Calculated properties

When AuZn5 (P-62m) is calculated with RPA@r2SCAN, the ΔE relative to Cmmm is -49.68 meV atom⁻¹.
When CuPt5 (P4/mmm) is calculated with LDA (remark: doubtful: it includes the strain energy of another functional's geometry), the ΔE relative to Cmmm is 34.08 meV atom⁻¹.
When Au2BiSr2 (Immm) is calculated with HSE06 (remark: doubtful), the ΔE relative to Cmmm is 53.54 meV atom⁻¹.
We ran optB88-vdW on NbSi (Amm2) (remark: doubtful: it includes the strain energy of another functional's geometry) and found that its ΔE relative to Cmmm is -18.23 meV atom⁻¹.
We ran HSE12s on La4PTe3 (I4/mmm) (remark: doubtful: it includes the strain energy of another functional's geometry) and found that its ΔE relative to Cmmm is 44.25 meV atom⁻¹.